At the HSE level, Fe2Ga3N5 (Cmc21) shows a calculated minimum direct energy gap of 3.51 eV and a calculated fundamental gap including spin–orbit effects of 3.42 eV.
According to HSE, GdAuTi2O6 (Pmc2_1, orthorhombic) has a calculated minimum direct energy gap of 3.10 eV and a calculated fundamental gap including spin–orbit effects of 2.80 eV.
According to r2SCAN+D4, La2HAsO2 (Cmcm, orthorhombic) has a calculated minimum direct energy gap of 1.15 eV.
According to HSE, Rb7Hf2Re3O12(BO3)4 (P3, trigonal) has a calculated minimum direct energy gap of 1.33 eV.